Relaxed structures from a DFT study of the aqueous equilibrium [In(C3H4N2)2(H2O)4]³⁺ + C3H4N2 ⇌ [In(C3H4N2)3(H2O)3]³⁺ + H2O; ligand, in any protonation state: imidazole

They can include metastable forms and fragments. Learned potentials proposed many of the starting structures.

A dissolved species (9 C, 18 H, 1 In, 6 N and 3 O atoms, charge +3, singlet), relaxed in B3LYP-D4 in a continuum of water:
37
pbc="F F F"
In -0.488 -0.785 -0.181
C 2.66 1.043 -2.585
C 2.137 0.561 -1.415
N 0.876 0.054 -1.677
C 0.639 0.227 -2.976
N 1.698 0.821 -3.547
H 3.611 1.515 -2.815
H 2.569 0.543 -0.418
H -0.267 -0.058 -3.505
C 2.07 0.071 3.249
C 1.06 0.363 2.372
N 0.923 -0.7 1.495
C 1.831 -1.614 1.833
N 2.535 -1.175 2.888
H 2.491 0.627 4.082
H 0.432 1.247 2.307
H 1.991 -2.57 1.34
C -2.008 3.276 0.305
C -1.188 2.334 -0.258
N -1.51 1.1 0.28
C -2.5 1.29 1.149
N -2.82 2.593 1.183
H -2.084 4.351 0.161
H -0.401 2.453 -0.997
H -2.983 0.522 1.748
O 0.253 -2.86 -0.719
O -2.037 -1.186 -1.785
O -1.938 -1.912 1.157
H -2.929 -0.858 -1.579
H 0.465 -2.987 -1.66
H -1.519 -2.489 1.818
H 1.773 1.062 -4.535
H -2.582 -2.468 0.686
H 3.29 -1.688 3.343
H -3.549 3.002 1.767
H -0.358 -3.58 -0.485
H -2.145 -2.123 -2.025

A dissolved species (9 C, 20 H, 1 In, 6 N and 4 O atoms, charge +3, singlet), relaxed in B3LYP-D4 in a continuum of water:
40
pbc="F F F"
In -0.195 0.014 -0.462
C 2.519 -3.057 -1.926
C 2.184 -1.756 -1.662
N 0.903 -1.734 -1.138
C 0.472 -2.994 -1.083
N 1.427 -3.811 -1.552
H 3.419 -3.504 -2.338
H 2.761 -0.847 -1.808
H -0.496 -3.325 -0.718
C -1.927 3.965 0.141
C -0.895 3.129 -0.194
N -1.348 1.824 -0.105
C -2.623 1.867 0.277
N -2.997 3.146 0.432
H -1.994 5.047 0.197
H 0.124 3.364 -0.485
H -3.271 1.01 0.444
C 1.524 -0.816 3.535
C 1.33 -1.089 2.205
N 0.491 -0.125 1.676
C 0.183 0.713 2.66
N 0.791 0.322 3.794
H 2.105 -1.318 4.303
H 1.729 -1.898 1.599
H -0.458 1.588 2.582
O -1.863 -0.637 -2.012
O 1.804 1.287 -0.369
O 0.218 0.94 -2.666
O -1.844 -1.314 0.625
H 1.348 -4.825 -1.619
H -3.926 3.454 0.72
H 0.718 0.795 4.694
H -1.684 -0.12 -2.816
H -2.776 -0.423 -1.759
H 2.307 1.396 -1.192
H 2.445 0.973 0.29
H 0.292 1.909 -2.688
H 1.016 0.611 -3.112
H -1.526 -1.757 1.428
H -2.285 -2.003 0.103

A dissolved species (9 C, 16 H, 1 In, 6 N and 2 O atoms, charge +3, singlet), relaxed in B3LYP-D4 in a continuum of water:
34
pbc="F F F"
In 0.012 -0.01 -0.037
C -2.716 -0.858 3.204
C -2.41 -0.74 1.876
N -1.079 -0.368 1.773
C -0.591 -0.264 3.01
N -1.559 -0.554 3.89
H -3.637 -1.128 3.714
H -3.034 -0.892 0.999
H 0.427 0.012 3.278
C 2.837 3.217 -0.549
C 2.506 1.889 -0.524
N 1.156 1.79 -0.222
C 0.683 3.028 -0.07
N 1.677 3.904 -0.261
H 3.777 3.724 -0.745
H 3.122 1.012 -0.698
H -0.343 3.297 0.172
C 0.56 -2.874 -3.22
C 1.031 -1.979 -2.298
N -0.056 -1.454 -1.616
C -1.158 -2.018 -2.114
N -0.812 -2.878 -3.081
H 1.07 -3.497 -3.95
H 2.05 -1.676 -2.075
H -2.18 -1.823 -1.796
O 1.872 -1.054 0.752
O -1.863 0.956 -0.871
H 1.756 -2.004 0.922
H -2.216 1.693 -0.343
H 1.582 4.918 -0.199
H -1.466 -3.443 -3.622
H -1.449 -0.546 4.904
H 2.23 -0.679 1.575
H -1.778 1.296 -1.778

A dissolved species (9 C, 18 H, 1 In, 6 N and 3 O atoms, charge +3, singlet), relaxed in B3LYP-D4 in a continuum of water:
37
pbc="F F F"
In -0.062 -0.134 -0.934
C -1.454 -2.847 2.189
C -0.499 -2.098 1.555
N -1.072 -1.516 0.437
C -2.345 -1.903 0.395
N -2.602 -2.706 1.439
H -1.421 -3.456 3.088
H 0.543 -1.936 1.818
H -3.076 -1.619 -0.358
C 3.913 -0.732 0.805
C 2.895 -1.088 -0.04
N 1.88 -0.155 0.085
C 2.274 0.744 0.986
N 3.496 0.42 1.435
H 4.879 -1.187 1.009
H 2.817 -1.933 -0.717
H 1.708 1.61 1.32
C -1.693 3.095 1.512
C -1.461 1.777 1.222
N -0.772 1.709 0.023
C -0.59 2.958 -0.403
N -1.136 3.813 0.476
H -2.195 3.576 2.347
H -1.732 0.885 1.78
H -0.079 3.255 -1.314
O -1.894 -0.079 -2.269
O 0.53 -1.912 -2.205
O 0.883 1.073 -2.607
H -2.187 0.812 -2.527
H -0.118 -2.638 -2.228
H 1.822 0.877 -2.77
H -1.136 4.828 0.384
H 4.024 0.948 2.13
H -3.503 -3.14 1.636
H 0.44 0.991 -3.469
H -1.808 -0.582 -3.096
H 0.735 -1.707 -3.133

A dissolved species with 12 outer waters (9 C, 42 H, 1 In, 6 N and 15 O atoms, charge +3, singlet), relaxed in B3LYP-D4 in a continuum of water:
73
pbc="F F F"
In 0.734 0.321 -0.701
C 4.05 1.358 -3.41
C 3.513 1.113 -2.173
N 2.172 0.814 -2.326
C 1.9 0.879 -3.626
N 3.013 1.206 -4.305
H 5.055 1.624 -3.726
H 3.99 1.131 -1.197
H 0.933 0.698 -4.086
C 3.573 1.793 2.307
C 2.541 1.948 1.416
N 2.264 0.717 0.852
C 3.111 -0.16 1.39
N 3.913 0.459 2.272
H 4.085 2.503 2.95
H 1.987 2.842 1.144
H 3.159 -1.22 1.157
C -0.541 4.504 -1.069
C 0.202 3.415 -1.446
N -0.119 2.359 -0.614
C -1.034 2.805 0.246
N -1.31 4.094 -0.004
H -0.586 5.517 -1.46
H 0.934 3.316 -2.243
H -1.498 2.223 1.039
O 1.418 -1.807 -0.8
O -0.757 -0.16 -2.266
O -0.606 -0.261 0.973
H -1.677 0.198 -2.103
H 1.704 -2.063 -1.72
H -0.321 -1.072 1.469
H 3.073 1.318 -5.316
H -1.583 -0.355 0.811
H 4.66 0.003 2.829
H -1.987 4.681 0.529
H 0.71 -2.452 -0.57
H -0.846 -1.114 -2.525
O 5.971 -0.708 3.819
H 5.65 -1.26 4.549
H 6.576 -1.285 3.326
O -0.574 -3.689 -0.324
H -0.382 -4.64 -0.329
H -1.516 -3.596 -0.002
O 1.871 -2.52 -3.347
H 2.328 -3.366 -3.475
H 0.913 -2.727 -3.433
O -2.092 5.451 4.037
H -2.315 4.604 4.456
H -2.4 6.122 4.667
O -0.847 -2.771 -2.939
H -0.836 -3.216 -2.059
H -1.601 -3.14 -3.424
O -3.041 -3.279 0.636
H -2.922 -3.445 1.604
H -3.78 -3.859 0.33
O 0.061 -2.569 2.221
H 0.95 -2.666 2.598
H 0.047 -3.124 1.413
O -2.32 -3.555 3.266
H -2.74 -2.925 3.871
H -1.435 -3.173 3.069
O -3.196 0.778 -1.766
H -3.327 0.328 -0.897
H -3.135 1.723 -1.557
O -3.047 5.713 1.466
H -3.99 5.487 1.443
H -2.781 5.625 2.413
O -5.097 -4.885 -0.23
H -5.722 -4.43 -0.817
H -4.792 -5.649 -0.746
O -3.236 -0.605 0.579
H -3.275 -1.601 0.567
H -3.796 -0.324 1.318

A dissolved species with 12 outer waters (9 C, 44 H, 1 In, 6 N and 16 O atoms, charge +3, singlet), relaxed in B3LYP-D4 in a continuum of water:
76
pbc="F F F"
In 1.058 -0.196 0.061
C 3.569 -3.224 -1.81
C 3.287 -1.936 -1.434
N 2.056 -1.93 -0.806
C 1.607 -3.185 -0.802
N 2.499 -3.988 -1.4
H 4.424 -3.655 -2.324
H 3.867 -1.029 -1.568
H 0.663 -3.521 -0.38
C -0.413 3.765 1.089
C 0.553 2.887 0.671
N 0.033 1.608 0.736
C -1.219 1.713 1.182
N -1.514 3.002 1.406
H -0.411 4.847 1.19
H 1.566 3.079 0.331
H -1.909 0.889 1.339
C 2.992 -1.643 3.833
C 2.491 -1.827 2.568
N 1.944 -0.637 2.129
C 2.106 0.249 3.103
N 2.736 -0.326 4.146
H 3.493 -2.316 4.522
H 2.486 -2.724 1.955
H 1.794 1.29 3.081
O -0.714 -0.89 -1.4
O 3.073 0.959 0.153
O 1.208 0.898 -2.014
O -0.514 -1.531 1.203
H 2.391 -5.013 -1.532
H -2.437 3.364 1.722
H 2.979 0.141 5.018
H -0.399 -0.779 -2.311
H -1.51 -0.317 -1.336
H 3.38 1.468 -0.631
H 3.85 0.468 0.519
H 0.404 1.462 -2.161
H 1.986 1.488 -2.146
H -0.45 -1.431 2.164
H -1.484 -1.474 0.98
O -3.129 -1.388 0.62
H -3.431 -2.265 0.279
H -3.172 -0.77 -0.141
O 5.195 -0.407 1.196
H 5.742 0.159 1.761
H 4.833 -1.078 1.799
O -5.006 -0.052 2.082
H -4.637 0.216 2.937
H -4.31 -0.616 1.661
O 3.439 2.469 -2.078
H 3.235 3.424 -1.912
H 4.125 2.44 -2.761
O -3.035 0.643 -1.374
H -3.657 1.174 -0.818
H -3.559 0.348 -2.159
O -4.473 -0.202 -3.547
H -4.455 -1.167 -3.644
H -4.114 0.133 -4.385
O 2.734 5.044 -1.535
H 1.77 5.128 -1.612
H 2.922 5.273 -0.611
O -4.851 1.949 0.262
H -4.989 1.232 0.938
H -5.705 2.05 -0.187
O -4.1 3.891 2.05
H -4.488 3.294 1.365
H -4.278 4.791 1.737
O -3.921 -3.869 -0.223
H -4.834 -3.9 -0.552
H -3.387 -4.209 -0.959
O -1.063 2.379 -2.347
H -1.79 1.82 -1.985
H -1.003 3.132 -1.738
O 2.256 -6.773 -1.792
H 1.534 -7.018 -2.392
H 2.08 -7.279 -0.982
